First-principles data

Compound & Symmetry & System & Functional & Result \\
\hline
Ga5PAs3Sb & R3m & Si substituting for As (site 1 of 3), 1 in 12 & r2SCAN+rVV10 & ΔE_sub 1.07 eV \\
TlNa₂As(010) surface & P2₁/m, #11 & 11.3 Å thick film & optPBE-vdW & E_vac − E_CBM 3.10 eV \\
Pt₂MgSi₂ & C2/m, #12 & - & r²SCAN & cell volume per atom 16.5 A^3/atom \\
Co₆BSi₂ & P-62m, #189 & neutral vacant Si site, 27-atom host supercell & PBEsol+DMFT & maximum dynamically screened moment of a d shell in the paramagnetic state 0.562 μB; largest unscreened (instantaneous) d-shell local moment 1.509 μB \\